DFT results

PBE0+SOC gives ordered CsBa$_{0.5}$Sr$_{0.5}$Bi in No. 115 a theoretical band gap of 1.32 eV.
mBEEF gives ordered Ga$_{0.75}$Al$_{0.25}$As$_{0.25}$Sb$_{0.75}$ in No. 156 a theoretical band gap of 0.00 eV.
HSE06 hybrid DFT gives WCo$_2$ in No. 63 a theoretical band gap of 0.00 eV.
HSE06 hybrid DFT predicts that Na$_2$ZnO$_2$ in No. 72 has a theoretical band gap of 3.10 eV.
HSE06 hybrid DFT predicts that Sn$_2$HfO$_4$ in No. 135 has a theoretical band gap of 2.71 eV.
HSE06 hybrid DFT gives ordered In$_{1.5}$Al$_{0.5}$NAs in No. 8 (in the Ga$_3$AlN$_2$As$_2$ lattice) a theoretical band gap of 0.00 eV.
DD-RSH-CAM gives ScInN2 in Pmmn a theoretical band gap of 2.80 eV.
HSE03 gives CsLiHfBr$_4$Cl$_2$ in No. 5 a theoretical band gap of 4.48 eV.
HSE03+SOC gives Sc$_2$SiTe in No. 166 (biaxially strained by +1% in the (10$\bar{1}$0) plane) a theoretical band gap of 0.00 eV.
HSE06 hybrid DFT gives RhPdCuAl in No. 216 (under 12 GPa pressure) a theoretical band gap of 0.00 eV.
HSE06 hybrid DFT gives SrGeSO6 in P312 a theoretical band gap of 5.74 eV.
r2SCAN meta-GGA predicts that BaRh$_2$Cu$_3$ in No. 191 has a theoretical band gap of 0.00 eV.
DFT (PBEsol) gives CsYIn2I4Br2 in P1 (+1% uniaxial strain along [001]) a theoretical band gap of 2.23 eV.
mBJ gives HfOSe in No. 129 a theoretical band gap of 1.68 eV.
HLE17 predicts that Pb$_5$CdS$_5$Se in No. 156 (ε_[0001] = +2%, uniaxial) has a theoretical band gap of 1.36 eV.
SOGGA predicts that BaAgAl in No. 129 has a theoretical band gap of 0.00 eV.
PBE0 gives ordered In$_{0.25}$Ga$_{0.75}$As$_{0.75}$Sb$_{0.25}$ in No. 156 a theoretical band gap of 0.79 eV.
r2SCAN meta-GGA predicts that ordered Mg$_{0.6}$Zn$_{0.4}$O in No. 71 (under 6 GPa pressure) has a theoretical band gap of 3.58 eV.
WC predicts that WPd$_3$ in No. 139 (ε_[110] = +2%, uniaxial) has a theoretical band gap of 0.00 eV.
DD-r2SCANH gives AlSiCN in P3m1 (-0.8% uniaxial strain along [11-20]) a theoretical band gap of 4.87 eV.
r2SCAN meta-GGA predicts that B1 ZrN (ε_[001] = -2.4%, uniaxial) has a theoretical band gap of 0.00 eV. In the lab, unstrained ZrN (NaCl type, Fm-3m) shows a band gap of 0 eV (a metal, no gap).
r2SCAN+D3(BJ) gives InGa$_2$Te$_2$Se in No. 8 (biaxially strained by -3% in the (001) plane) a theoretical band gap of 1.39 eV.
SOGGA gives Sr$_2$TiSnO$_6$ in No. 12 a theoretical band gap of 3.05 eV.
r2SCAN meta-GGA gives Nb2MoAu in P4/mmm a theoretical band gap of 0.00 eV.
HSE06 hybrid DFT gives ordered NbW$_{0.5}$Mo$_{0.5}$C$_2$ in No. 156 a theoretical band gap of 0.00 eV.
r2SCAN meta-GGA predicts that CaGaAlSe$_2$S$_2$ in No. 4 (+1.6% (010) biaxial strain, out-of-plane dimension fixed) has a theoretical band gap of 1.72 eV.
DD-RSH-CAM predicts that GaNbO$_4$ in No. 216 (in the AlNbO$_4$ lattice) has a theoretical band gap of 9.47 eV.
DD-PBE0 gives LiHfNO in No. 59 a theoretical band gap of 3.19 eV.
HSE06+D3 predicts that O1-NiO2 in P-3m1 (+1.6% uniaxial strain along [1-100], other dimensions held) has a theoretical band gap of 2.55 eV.
r2SCAN+SOC gives MgLaCuAu in No. 160 a theoretical band gap of 0.00 eV.
HSE06 hybrid DFT predicts that ZnInGaSeS$_2$Te in No. 1 has a theoretical band gap of 2.15 eV.
DD-RSH-CAM+SOC predicts that ordered BaZr$_{0.5}$Hf$_{0.5}$O$_3$ in No. 225 has a theoretical band gap of 6.12 eV.